Calculated properties

Task: estimate the SevenNet-l3i5 (machine-learned potential) result for Co2Al [P-3m1, No. 164].
Answer: bulk modulus 224 GPa

Task: estimate the MACE-MPA-0 (machine-learned potential) result for HfZr3Si4 [Pm].
Answer: bulk modulus 149 GPa